* rhombohedral Bi1 S1 Sb1 Te2 (R3m), (0001) biaxial strain, ε∥ = +2%, ε⊥ = 0: PBE+D3(BJ) mean electron effective mass 0.20 m_e
* double perovskite Ba2CoMoO6, under biaxial strain of +1% in the (001) plane: r2SCAN net magnetic moment 0.30 μB/atom
* anatase HfO2 (I41/amd): PBEsol (remark: doubtful) energy relative to the Pca21 structure 17.77 meV/atom
* 15R-SiC (R3m), (0001) biaxial strain, ε∥ = +2.4%, ε⊥ = 0: revTPSS mean electron effective mass 0.33 m_e; vs experiment: unstrained SiC (15R, R3m): electron mass 1 m_e